First-principles data

HSE06 run on Lu₂Ti₆O₁₅ (Cmmm, #65) finished: crystallographic density D_x = 5.51 g/cm³, decomposition energy ΔE_d (compound minus competing phases) = 188 meV/atom